Formula & Case & Functional & Remark & Isotropic ¹³C hyperfine coupling constant [MHz] & ¹³C anisotropic hyperfine parameter b (A∥ = a + 2b) [MHz] \\
\hline
4H-SiC & H_i–C_Si complex, 4H polytype, charge 0, spin 1/2, on the hexagonal site of Si, about Cs symmetry, nucleus: C with 4 Si at 1.88 to 1.89 Å, 4.35 Å from the atom with the most spin, mean of 2 alike & r2SCAN on HSE06 geometries & in a test radical the isotropic part was over 25% off the all-electron value & 21.0 & 1.67 \\